Simulation summary

We ran LDA on the (11-20) surface of Cs3RbK2Sb2 (P3m1) (15.4 Å film) and found that its electron affinity is 1.64 eV.
When a PbCdSnTe3(100) slab (Imm2) (4.4 Å slab) is calculated with HSEsol+SOC (remark: doubtful: the k-points may have missed a band edge, or a crossing of bands), the ionization energy is 4.86 eV.
We ran LDA on mercury incorporated on the zinc sublattice in ZnMoO4 (P2/c) (1-in-4 replacement) (remark: doubtful: it includes the strain energy of another functional's geometry) and found that its substitution energy is 3.00 eV.
We ran vdW-DF-cx on the (001) surface of CsVSe2 (C2/c) (10.6 Å film) (remark: doubtful: it includes the strain energy of another functional's geometry) and found that its surface energy is 0.56 J/m².
When indium incorporated on the niobium sublattice in M-fergusonite LuNbO4 (1-in-4 replacement) is calculated with HSE06, the calculated widest gap near the Fermi level is 3.554 eV, the calculated gap between filled and empty levels is 1.347 eV, the net spin moment of the cell is 2 μB and the largest spin moment on one atom is 0.578 μB.
When a Ni8Sn2Sb(001) slab (Immm) (5.5 Å slab) is calculated with r2SCAN, the surface energy is 1.93 J/m².
We ran HISS on a sheet of Nb2MoSe6 (C2/m) (2 layers) and found that its work function is 5.58 eV.
When a Rh2Sn(001) slab (Pnma) (16.0 Å slab) is calculated with optB86b-vdW, the calculated band gap is 0.00 eV.
When chlorine incorporated on the oxygen sublattice in ilmenite-type NiTiO3 (1-in-24 replacement) is calculated with r²SCAN+rVV10 (remark: not the ground state), the calculated widest gap near the Fermi level is 1.837 eV and the calculated gap between filled and empty levels is 0.000 eV.
We ran PBEsol on Mg substituting for Ta in Ta (Im-3m) (1 in 32) and found that its density of states within about 0.4 eV of the Fermi level is 1.234 states/eV per atom.
We ran PBEsol on Sr6TiO8 (Fm-3m) (remark: doubtful) and found that its hole mass (harmonic mean over directions) is 1.256 m_e.
When an Au2Ag(100) slab (Pnma) (8.7 Å slab) is calculated with LDA (remark: doubtful), the density of states within about 0.2 eV of the Fermi level is 0.298 states/eV per atom.